DFT results

Within DFT (PBE), Ta2VC3 [P-3m1] is found to have a lowest ω_opt(Γ) (< 0 if imaginary) of 97.27 cm-1.
rhombohedral LaYGeI₂ [#160] was studied in MACE-MPA-0+D3(BJ) (machine-learned potential), where its lowest ω_opt(Γ) (< 0 if imaginary) equals 52.96 cm-1.
monoclinic Mg₂ClBr₃ [#10] was studied in SevenNet-0+D3(BJ) (machine-learned potential), where its lowest ω_opt(Γ) (< 0 if imaginary) equals 43.54 cm-1.
Within DFT (PBE), MoCoSi [F-43m] is found to have a lowest ω_opt(Γ) (< 0 if imaginary) of 260.9 cm-1.